Calculations on a W atom occupying a Bi lattice site (W$_{Bi}$) in Y$_2$BiO$_2$ (I4/mmm) (1 in 5) with PBEsol yield a ⟨d⟩ from the doped site to its 20 NNs of 3.648 Å and a relative change in mean atomic volume of 2.130 %.

With r²SCAN, we obtain for a Ni atom occupying a Cu lattice site (Ni$_{Cu}$) in Ti$_2$CuH$_2$ (I4/mmm) (1 in 5) a ⟨d⟩ from the doped site to its 20 NNs of 2.903 Å and a relative change in mean atomic volume of -0.803 %.